First-principles data

[PBEsol on HSE06 geometries] zircon-type HfSiO4, defect pair of antisite silicon on the hafnium sublattice and a nitrogen-for-oxygen substitution, charge -2, spin 1/2, about C1 symmetry, nucleus: O with 1 Si at 1.60 Å and 1 Hf at 2.11 Å, 2.5 Å from the atom with the most spin: isotropic hyperfine parameter a for ¹⁷O = -68.9 MHz, axial component of the ¹⁷O hyperfine tensor, (A∥ − A_iso)/2 = -5.54 MHz, ¹⁷O quadrupolar coupling constant CQ = -2.22 MHz, spin density integrated over the atom's Voronoi cell = 0.054 electrons
[r²SCAN on HSE06 geometries] zinc-blende GaAs in F-43m, O on As's site next to Si on Ga's site, charge +1, spin 1/2, about C1 symmetry, nucleus: O with 1 Si at 1.62 Å and 1 Ga at 1.98 Å, part of the defect, 3.08 Å from the atom with the most spin (remark: this charge is never the stable one; in a test radical the isotropic part was over 25% off the all-electron value): isotropic hyperfine parameter a for ¹⁷O = -89.6 MHz, axial component of the ¹⁷O hyperfine tensor, (A∥ − A_iso)/2 = -4.73 MHz